r2SCAN run on O at the coincidence interface of Cu(111) with Ti(0001), one solute atom per 0.66 nm², matched at 4:3 surface cells, rotated by 30°, Ti strained by -0.6% and -0.6% (remark: not checked against measurements; an idealized interface, with no sites tried inside the Ti; the conductor would break within itself first) finished: free-surface segregation energy from an interstitial site in bulk Cu (negative if bound) (solute on the Cu fracture surface) = -1.86 eV
ωB97M-V/SMD//B3LYP-D4 run on the aqueous cleavage of the Si-O bond of Si(OH)3-OSiH3 (a cluster model of SiO2) by H2SO4, 3 further explicit waters, etchant at 1 mol/L, its parts already together, associative path (remark: this method missed its lab check; the change with temperature is unreliable) finished: Gibbs energy barrier at 80 °C (largest rise from the reactants or any minimum reached first) = 76.9 kJ/mol, log10 of the Eyring rate per bond in s⁻¹ (80 °C, 1 mol/L of preassociated etchant) = 1.5, Gibbs energy barrier at 160 °C (largest rise from the reactants or any minimum reached first) = 93.0 kJ/mol, log10 of the Eyring rate per bond in s⁻¹ (160 °C, 1 mol/L of preassociated etchant) = 1.7